Simulation summary

Q: What does rev-vdW-DF2 give for VOCl2 (C2/m) (remark: doubtful: it relaxed to a cell whose proportions differ from the given one's by over 8%)?
A: The density of states within about 0.4 eV of the Fermi level is 0.376 states/eV per atom, the spin polarisation near the Fermi level is 96.56 % and the largest spin moment on one atom is 1.038 μB.